Calculated properties

compound; case; functional; isotropic ¹⁴N hyperfine coupling a [MHz]; axial ¹⁴N hyperfine coupling b (A∥ = a + 2b) [MHz]; quadrupole coupling eQVzz/h of ¹⁴N [MHz]; net spin on the atom (in its Voronoi cell) [electrons]
2H-aluminum nitride; complex of Li on the Al site and an interstitial H atom, charge 0, spin 1/2, about Cs symmetry, nucleus: N with 3 Al at 1.82 to 1.85 Å and 1 Li at 1.89 Å, 3.41 Å from the atom with the most spin, mean of 2 alike; PBEsol on HSE06 geometries; 1.81; 3.52; -0.53; 0.072